Calculated properties

Crystal	Symmetry	Case	Theory	Remark	Result
the aqueous cleavage of the Si-Ge bond of SiH2(GeH3)-GeH3 (a cluster model of SiGe) by water	-	6 further explicit waters, in pure water, associative path	LC-ωPBE-D3(BJ)/SMD//B3LYP-D4	this method missed its lab check; the change with temperature is unreliable; ωB97M-V's barriers for Ge and SiGe are far above those from measured etch rates	log10(k_Eyring/s⁻¹) per bond at 80 °C in pure water -5.7; log10(k_Eyring/s⁻¹) per bond at 160 °C in pure water -3.9
oxygen vacancy near the a-La2O3/a-HfO2 interface	-	site in the amorphous HfO2 film, 2.2 Å off interface 2, CN = 4 (Hf)	HSE06	one site in one model; this method missed its lab check	isotropic 177Hf hyperfine splitting constant of the atom bearing the most spin density, in the +1 charge state 55.1 MHz
hydroxylated monoclinic HfO2(-111), with 2.3 terminal OH and 2.3 bridging OH per nm²	-	band of the scissor of CH2 bonded to Al and C (2 modes per cell) at the reacting site after the step O-H* + AlEt3 → O-AlEt2* + C2H6, 1.3 nm² cell	rev-vdW-DF2	not checked against measurements; the product may have lower forms	absolute IR intensity A per cell (E-field perpendicular to the surface) 4.4 km/mol
gaseous As(NH2)3	-	name: triaminoarsine	G0W0@ωB97X-D3(BJ)//ωB97X-D3(BJ)	-	ionization energy of occupied level 1, counted from the highest, degenerate levels grouped 9.0 eV; ionization energy of occupied level 2, counted from the highest, degenerate levels grouped 9.4 eV; ionization energy of occupied level 3, counted from the highest, degenerate levels grouped 10.9 eV; ionization energy of occupied level 4, counted from the highest, degenerate levels grouped 11.6 eV; ionization energy of occupied level 5, counted from the highest, degenerate levels grouped 13.2 eV; ionization energy of occupied level 6, counted from the highest, degenerate levels grouped 14.2 eV
ZrSiO4	I41/amd	P on Si's site next to interstitial H, charge -1, spin 1/2, about C1 symmetry, nucleus: O with 1 Si at 1.61 Å and 2 Zr at 2.19 to 2.23 Å, 2.23 Å from the atom with the most spin	DD-PBE0 on HSE06 geometries	this charge is never the stable one	¹⁷O hyperfine coupling (Axx + Ayy + Azz)/3 5.85 MHz; A_dip(¹⁷O) (A∥ = A_iso + 2A_dip) -1.76 MHz; spin density integrated over the atom's Voronoi cell 0.041 electrons
hydroxylated α-Al2O3(0001) surface with 15.3 bridging OH groups per nm²	-	band of the symmetric Si-C stretch of CH3 bonded to Si (one mode per cell) at the reacting site after the step O-H* + SiMe3Cl → O-SiMe3* + HCl, in-plane cell area of 1.4 nm²	PBEsol	not checked against measurements; the product may have lower forms; less sure, as it couples to atoms that were held	absolute IR intensity A per cell (E-field perpendicular to the surface) 30 km/mol
OH-terminated α-cristobalite SiO2(101), 4.9 single SiOH/nm²	-	reaction O-Mn(EtCp)* + H2 → O-MnH* + EtCpH (co-reactant's ligand exchange; following O-H* + Mn(EtCp)2 → O-Mn(EtCp)* + EtCpH; the grafted Mn is bonded to one O and one OH of the surface), A = 1.63 nm² per surface cell	transition-state theory on HSE06-D3(BJ)//r²SCAN+rVV10	r2SCAN+rVV10 missed its lab check on barriers; the products lie above the transition state	log₁₀ of the rate of crossing the barrier from the gas, per free site, in s⁻¹, at p = 1 Torr and T = 100 °C -9.5; log₁₀ of the rate of crossing the barrier from the gas, per free site, in s⁻¹, at p = 1 Torr and T = 200 °C -6.6; log₁₀ of the rate of crossing the barrier from the gas, per free site, in s⁻¹, at p = 1 Torr and T = 300 °C -4.8; log₁₀ of the rate of crossing the barrier from the gas, per free site, in s⁻¹, at p = 1 Torr and T = 400 °C -3.5
Hf	P6_3/mmc	dissolved Ta	r²SCAN	this method missed its lab check on differences between solutes	equilibrium activation energy for diffusion by the vacancy mechanism, relative to its most stable site 3.53 eV
amorphous InGaZnO4 of low density (4.75 g/cm³)	-	Ga atom (neighbours O at 1.83, 1.84, 1.89 and 1.92 Å; nearest metal In at 3.09 Å; 4.25 Å from the defect) at an O vacancy with one H 4.1 Å away (charge 0; as H on metal; the missing O was bonded to 1 In and 2 Ga; the metals nearest to the vacant site are In at 1.7 Å, Ga at 2.3 Å, Zn at 2.3 Å, Zn at 3.8 Å and Ga at 3.8 Å)	HSE06 on r²SCAN geometries	not checked against measurements; a learned potential made the glass; this method's Ga and In couplings were 30 to 70% too small in two measured radicals; the isotropic part lacks core polarization; this form is never the stable one in HSE06	A_iso(⁶⁹Ga) 44.5 MHz; principal ⁶⁹Ga hyperfine coupling constant of smallest magnitude 41.7 MHz; ⁶⁹Ga HFC tensor principal value of intermediate magnitude 41.9 MHz; largest-magnitude ⁶⁹Ga A-tensor principal component 49.8 MHz
C-type Sc2O3	-	aluminum–nitrogen complex (Al(Sc)–N(O)), charge +4, C1 symmetry, local vibrational mode: the highest of 6 found about its light atoms	r²SCAN	its lab check passed, but had no case like this	harmonic frequency ω 1258 1/cm; harmonic frequency ω with nitrogen-15 substituted for the defect's nitrogen-14 atom 1232 1/cm
polar orthorhombic (Pca21) ZrO2 with Ba on 6.25% of the cation sites and compensating vacancies on 3.12% of the O sites	-	(111)-oriented film at +2% biaxial strain, single Zr30Ba2O62 special quasirandom structure, lowest unconstrained polarization-switching path found for 32 formula units	HSE06 on r²SCAN+rVV10 geometries	the polar phase is strongly distorted	computed band gap (at the transition state) 5.02 eV
ZrN(100), initially unterminated, after 1.2 N/nm² were exchanged for 3 F each	-	reaction N(surface) + 3 HF(g) → 3 F(surface) + NH3(g), surface area of 0.84 nm² per cell	r²SCAN+rVV10	not checked against measurements	average reaction energy from zero to this coverage -4.66 eV
phosphorus segregated at the Ir(111)∥TiN(001) coincidence interface	-	area per solute 1.02 nm², supercell with 16:11 surface cells, rotation angle 4.3°, in-plane strains in TiN of 3.6% and 0.3%	RPBE	the same calculation in r2SCAN missed its lab check; an idealized interface, with no sites tried inside the TiN	free-surface minus interface segregation energy per solute atom (Rice-Wang, negative = embrittling), with the solute on the Ir fracture surface -2.04 eV
near-interface V_S–N defect in an a-Al2O3/ML MoS2 stack	-	1L-MoS2 side of interface 1, defect-interface separation 1.5 Å	r²SCAN+rVV10	one site in one model; shallow levels aren't counted	thermodynamically stable charge state for a Fermi energy at the VBM of single-layer MoS2 1 e; stable charge state with the Fermi level at the conduction band minimum of monolayer MoS2 -1 e
SiH4 adsorbate on the NiSi(111) slab with mixed Ni–Si termination and a pre-existing adlayer of 8.6 CO units per nm²	-	in-plane cell area 1.16 nm²	RPBE//rev-vdW-DF2	the same calculation in rev-vdW-DF2 missed its lab check on clean surfaces; the surface itself rearranges	E_ads (negative if bound) 0.18 eV; change in adsorbate binding energy from the clean surface (positive = weakened, negative = strengthened) 0.05 eV
aqueous [Mn(C3H3O4)(H2O)4]⁺ ion	-	octahedral, sextet, ligand bound by 2 carboxyl O, protonated at carboxyl O; ligand, in any protonation state: malonate	B3LYP-D4/C-PCM with no outer waters	-	maximum harmonic vibrational wavenumber 3833 1/cm